hybrid DFT (HSE06) gives the fluorine–oxygen-vacancy complex in the vicinity of the Si(001)–HfO₂ interface (6.5 Å into the amorphous HfO₂ from interface 1, the upper (001) face of silicon against HfO₂) (remark: one site in one model; a lower structure may be missing; not checked against measurements) a binding energy (positive if bound) relative to a free F atom (Fermi level at the VBM of Si) of 5.73 eV and a binding energy (positive if bound) relative to a free F atom (Fermi level at mid-gap of Si) of 6.29 eV.
transition-state theory with Eckart tunneling on ωB97M-V//ωB97X-D3(BJ) predicts that the gas-phase ligand exchange WOCl₄ + HN(CH₃)₂ → WO(N(CH₃)₂)Cl₃ + HCl (remark: this method missed its lab check on rates) has a log10 of the reaction probability per collision (100 °C, high-pressure limit) of -9.3, a log10 of the reaction probability per collision (200 °C, high-pressure limit) of -8.5, a log10 of the reaction probability per collision (300 °C, high-pressure limit) of -7.9 and a log10 of the reaction probability per collision (400 °C, high-pressure limit) of -7.5.
DFT (r2SCAN) gives O-site Cl in amorphous In-Ga mixed oxide ([In]:[Ga] = 1:1) (O site originally coordinated by Ga (1.83 Å) and two In (2.11 and 2.16 Å)) (remark: a learned potential made the glass; not checked against measurements; one site in one model) a Fermi level, counted upwards from the conduction band minimum, at which the ion takes two electrons and parts into a neutral O vacancy and a distant ion (charge +1) of 0.94 eV.
rev-vdW-DF2 gives the sublimation Ti2(dmae)4(C2H4O2)2(s) → Ti2(dmae)4(C2H4O2)2(g) (C2H4O2 has SMILES [O-]CC[O-]) (molecular crystal, space group P-1, 1 formula unit per primitive cell) (remark: this method missed its lab check on differences between like compounds; this functional's sublimation energies depend on the pseudopotentials) a static sublimation energy (no vibrations) of 176.2 kJ/mol, a sublimation enthalpy at 298 K of 171.6 kJ/mol, an energy to separate the crystal into unrelaxed molecules of 206.0 kJ/mol and an energy change of a free molecule on relaxing from its shape in the crystal of -29.8 kJ/mol.
DFT (r2SCAN) gives a single oxygen vacancy co-decorated with H and F near the amorphous SiO₂/amorphous InGaZnO₄ heterointerface (in the amorphous SiO₂, 1.6 Å away from interface 1) (remark: one site in one model; this method missed its lab check) a O-H bond length (charge state +2) of 0.993 Å, a harmonic O-H stretch wavenumber (charge state +2) of 3154 cm-1, an anharmonic O-H stretch wavenumber (charge state +2) of 2782 cm-1, a harmonic O-D stretch wavenumber (charge state +2) of 2296 cm-1 and an anharmonic O-D stretch wavenumber (charge state +2) of 2104 cm-1.
DFT (r2SCAN) gives a single interstitial Ru atom in a-GeO₂ (q = 0, average of the lowest-energy sites of the cells) (remark: a learned potential made the glass) a Bader charge of Ru of 0.90 e and a net spin moment of 2 μB.
B2GP-PLYP-D3(BJ)//ωB97X-D3(BJ) predicts that the gas-phase dissociative electron attachment e⁻ + S(OiPr)2 → S(OiPr)⁻ + OiPr (remark: not checked against measurements) has a thermochemical threshold energy at 0 K of 1.16 eV.
r2SCAN on r2SCAN+rVV10 geometries predicts that a free-standing (011) slab of polar orthorhombic (Pca21) HfO₂ with 12 cation layers (polarized along c, with F⁻ adsorbates on the positive surface and fluorine substituted for oxygen on the negative, each at a coverage of 1 per 37 Å²) (remark: not checked against measurements; the bare film is only metastable) has an energy change from the bare film (per pair of charges put on the faces, taking up HF and giving off H2O, negative if favorable) of -4.751 eV.